When Cd4 La1 Na1 P4 [No. 10] is calculated with DFT (PBEsol), the average distance from Cd to its 4 nearest neighbors is 2.647 angstrom.
When Cd5 Hg2 Mg3 S2 Se8 [No. 6] is calculated with DFT (PBEsol), the average distance from Cd to its 4 nearest neighbors is 2.609 angstrom and the average distance from Mg to its 4 nearest neighbors is 2.557 angstrom.
When As2 Cd1 P2 Sn2 Zn1 [No. 1] is calculated with DFT (r2SCAN), the average distance from Cd to its 4 nearest neighbors is 2.597 angstrom.
When Cd4 S2 Se1 Te1 [No. 6] is calculated with DFT (PBEsol), the average distance from Cd to its 4 nearest neighbors is 2.629 angstrom.
When Cd2 S3 Se2 Zn3 [No. 8] is calculated with DFT (PBE), the average distance from Cd to its 4 nearest neighbors is 2.583 angstrom and the average distance from Zn to its 4 nearest neighbors is 2.430 angstrom.
We ran DFT (r2SCAN) on Cd1 Hg3 Pb2 Se2 Te4 [No. 8] and found that its average distance from Cd to its 4 nearest neighbors is 2.832 angstrom and its average distance from Hg to its 4 nearest neighbors is 2.886 angstrom.
When Cd3 Hg2 Mg1 Te8 Zn2 [No. 5] is calculated with DFT (PBE), the average distance from Cd to its 4 nearest neighbors is 2.865 angstrom and the average distance from Mg to its 4 nearest neighbors is 2.817 angstrom.
When Cd1 Mg1 S4 Se2 Zn4 [No. 21] is calculated with DFT (PBE), the average distance from Cd to its 4 nearest neighbors is 2.552 angstrom.
We ran DFT (PBEsol) on Cd1 Hg1 Mg3 S1 Se4 [No. 6] and found that its average distance from Cd to its 4 nearest neighbors is 2.611 angstrom and its average distance from Mg to its 4 nearest neighbors is 2.549 angstrom.
When Cd1 S3 Se2 Zn4 [No. 8] is calculated with DFT (PBE), the average distance from Cd to its 4 nearest neighbors is 2.573 angstrom and the average distance from Zn to its 4 nearest neighbors is 2.419 angstrom.
When MgCd2Hg3S6 [Cm] is calculated with DFT (r2SCAN), the average distance from Cd to its 4 nearest neighbors is 2.551 angstrom and the average distance from Mg to its 4 nearest neighbors is 2.460 angstrom.
We ran DFT (PBEsol) on Cd2 La1 Na1 P4 Zn2 [No. 6] and found that its average distance from Cd to its 4 nearest neighbors is 2.559 angstrom and its average distance from Zn to its 4 nearest neighbors is 2.563 angstrom.
We ran DFT (r2SCAN) on Cd2 Mg1 O4 Zn1 [No. 38] and found that its average distance from Cd to its 4 nearest neighbors is 2.203 angstrom.
We ran DFT (PBEsol) on Cd2 S3 Zn1 [No. 36] and found that its average distance from Cd to its 4 nearest neighbors is 2.525 angstrom.
We ran DFT-LDA on Cd3 S8 Zn5 [No. 6] and found that its average distance from Cd to its 4 nearest neighbors is 2.472 angstrom.
We ran DFT (PBEsol) on Cd1 Mg1 O4 Zn2 [No. 38] and found that its average distance from Cd to its 4 nearest neighbors is 2.173 angstrom.
We ran DFT (PBE) on Cd5 Mg1 O6 [No. 8] and found that its average distance from Cd to its 4 nearest neighbors is 2.216 angstrom.
When Cd2Hg6SSeTe6 [Pm] is calculated with DFT (r2SCAN), the average distance from Cd to its 4 nearest neighbors is 2.784 angstrom and the average distance from Hg to its 4 nearest neighbors is 2.796 angstrom.
We ran DFT (r2SCAN) on Cd5 N8 W2 Zn1 [No. 1] and found that its average distance from Cd to its 4 nearest neighbors is 2.264 angstrom.
We ran DFT (PBE) on Cd1 O3 Sn2 [No. 8] and found that its average distance from Cd to its 4 nearest neighbors is 2.340 angstrom.
When MgCd2Zn3O6 [C2] is calculated with DFT (PBE), the average distance from Cd to its 4 nearest neighbors is 2.202 angstrom and the average distance from Mg to its 4 nearest neighbors is 1.997 angstrom.